Simulation summary

Calculations on the (11-20) facet of ZnMgSe2 (P3m1, No. 156) (slab thickness = 8.2 Å) with PBEsol yield a surface energy γ of 0.4 J/m^2.
Calculations on the (11-20) facet of In2NP (P3m1, No. 156) (slab thickness = 5.7 Å) with PET-OMat-S (machine-learned potential) yield a surface energy γ of 0.5 J/m^2.